First-principles data

Task: estimate the HSE06 on r2SCAN geometries result for a Ga atom (bonded to 5 O; 2.73 Å from the defect) at an O vacancy (charge 0; the missing O was bonded to 1 Ga and 2 Zn; nearest metals Ga at 1.5 Å, Zn at 1.7 Å, Zn at 1.9 Å, Ga at 2.7 Å and Ga at 2.7 Å) in a-InGaZnO4 (cooling rate 270 K/ps) (remark: such values missed their lab check; a learned potential made the glass; includes a lasting rearrangement of the glass; the sign means little, as η is near 1).
Answer: ⁷¹Ga quadrupole coupling constant (C_Q) -13.8 MHz